First-principles data

## intermediate in the aqueous cleavage of the Sn-O bond of Sn(CH3)2(OH)-OSn(OH)2CH3 (a cluster model of a tin-oxo resist) by HCl, 3 further explicit waters, etchant at 1 mol/L, its parts already together, a path on which the metal first binds the new group; at this point: with the bond whole and a new group other than water on the metal
ωB97M-V/SMD//B3LYP-D4 results
Sn-O Wiberg bond order (bond to the leaving group): 0.32
intrinsic atomic orbital (IAO) charge on the Sn center: 1.64 e
IAO-derived partial atomic charge on the O being displaced: -0.88 e
Wiberg bond order of the new Sn–Cl bond: 0.48